Computed values

1. 4H-SiC(000-1) with an adlayer of H, reaction SiH2Cl2(g) + H* → SiH2Cl* + HCl(g) (exchange with a surface group; the two bonds swap partners) at a surface C atom, calculated in a cell of 0.98 square nanometers: rev-vdW-DF2//r2SCAN+rVV10 (remark: not checked against measurements) adsorption energy before reaction (negative if bound) -0.30 eV, reaction energy (from the separated reactants to the separated products) 0.45 eV, reaction energy (from the separated reactants to the adsorbed products, before desorption) 0.17 eV, desorption energy of the gaseous product 0.29 eV